[r2SCAN meta-GGA] ordered ZnGa0.25Al1.75 (P3m1): Allen-Dynes logarithmic average frequency ωln calculated with the r2SCAN functional = 16.9 meV, λL (clean limit, r2SCAN) = 24 nm, coherence length ξ of the defect-free superconductor calculated with the r2SCAN functional = 820 nm, spread of SC gap Δ(k) over the FS, r2SCAN = 27 %, r2SCAN-calculated λ × mean-squared phonon energy = 281 meV²
[r2SCAN meta-GGA] PaNbO5 (C2/m): magnetization M = 0.00 Bohr magnetons per atom
[r²SCAN+rVV10] AuIn5Te8 (P-42m), (001) face: ionization energy = 5.27 eV
[r2SCAN meta-GGA] Ca6ZrO8 (Fm-3m): largest principal value of the r2SCAN BTE lattice thermal conductivity tensor at 300 K = 7.47 W m-1 K-1, r2SCAN-calculated κph/CLTE at T = 300 K = 0.66 MW/m
[r2SCAN meta-GGA] TiNi2Ga2 (P-3m1): E_form = -0.45 eV atom⁻¹
[r2SCAN meta-GGA] Hf2CPo (P63/mmc): magnetization M = 0.00 Bohr magnetons per atom
[r2SCAN meta-GGA] Cs2K2O (Cmcm), wavelength: 633, thickness: 10: minimum plasma energy over polarizations = 1.12 eV, second-highest principal plasma energy divided by the highest = 0.94, spectral width of the transparent region above the lowest plasmon frequency = 0.00 eV, reflectance at 633 nm = 31 %, plasmonic FOM (−Re ε/Im ε) at 633 nm = 0.35, perceptual lightness L* = 53
[Boltzmann equation in PET-MAD, on a structure that the potential relaxed and DFT didn't] CaSb2O6 (P-31m), temperature: 300: relative coherence contribution to the lattice thermal conductivity at 300 K (BTE, machine-learned potential) = 1.96 %, relative weight of the four-phonon channel in the scattering of phonons that carry heat, from MLIP-based Boltzmann transport at 300 K = 5.3 %, Λ50 at 300 K (phonon BTE, MLIP) = 56.3 nm, BTE-calculated a-axis lattice thermal conductivity κL at T = 300 K using a machine learning potential (MLP) = 18.31 W m-1 K-1, BTE-calculated LTC along the b axis at 300 K using a machine-learning force field (MLFF) = 18.31 W m-1 K-1, κL along c at 300 K (MLIP-BTE) = 6.58 W m-1 K-1
[r2SCAN meta-GGA] Pd3ZnAl2 (Pmma): E_form = -0.80 eV atom⁻¹
[r²SCAN+rVV10] In2Te3 (Cm): calculated VBM–CBM gap = 0.20 eV [experiment: In2Te3 (F-43m): band gap 1.0 eV (298 K)]
[Boltzmann equation in PET-MAD, on a structure that the potential relaxed and DFT didn't] Hf7TeO16 (P1), temperature: 300: relative coherence contribution to the lattice thermal conductivity at 300 K (BTE, machine-learned potential) = 8.12 %, relative weight of the four-phonon channel in the scattering of phonons that carry heat, from MLIP-based Boltzmann transport at 300 K = 2.9 %, Λ50 at 300 K (phonon BTE, MLIP) = 38.6 nm, BTE-calculated a-axis lattice thermal conductivity κL at T = 300 K using a machine learning potential (MLP) = 7.84 W m-1 K-1, BTE-calculated LTC along the b axis at 300 K using a machine-learning force field (MLFF) = 8.41 W m-1 K-1, κL along c at 300 K (MLIP-BTE) = 5.24 W m-1 K-1
[phonons at Γ and the response to a field (r²SCAN+rVV10)] Ag2MgSiTe4 (I-42m), temperature: 600, bands: hse06, carriers: electrons, doping: 19: total (electronic + ionic) dielectric constant passed to AMSET = 9.8, effective polar-mode energy Epo = 28 meV
[r2SCAN meta-GGA] NiBe7 (Fm-3m): mass density = 3.08 g cm⁻³, energy relative to the most stable decomposition products = 81 meV per atom, cohesive energy Ec = 4.01 eV atom⁻¹, DOS(EF) = 0.20 per eV per atom
[Boltzmann equation in r²SCAN, with V's mass set to 180.9] LiCu2VS4 (P-42m), temperature: 300, mass of: V, mass: 180.9: off-diagonal share of the phonon thermal conductivity at 300 K from r2SCAN Boltzmann transport with one atomic species assigned a different mass = 0.87 %, four-phonon scattering fraction for heat-carrying modes at 300 K from the Boltzmann transport equation with r2SCAN and an altered atomic mass for one element = 17.2 %, mean free path above which phonons carry half of the heat at 300 K (Boltzmann transport equation, r²SCAN, altered mass for one element) = 122.8 nm, r2SCAN phonon thermal conductivity in the a direction at 300 K from Boltzmann transport theory with one element's mass artificially altered = 11.86 W m-1 K-1, r2SCAN lattice thermal conductivity κ_lat in the b direction at 300 K from the Boltzmann transport equation with one element's mass altered = 11.86 W m-1 K-1, phonon thermal conductivity in the c direction at 300 K from the BTE with r2SCAN force constants and one element assigned a different mass = 4.09 W m-1 K-1
[r2SCAN meta-GGA] Sc2AsTe (P63/mmc): E_form = -1.55 eV atom⁻¹
[r2SCAN meta-GGA] Li4Si2H (C2/m): average volume per atom = 13.1 A^3/atom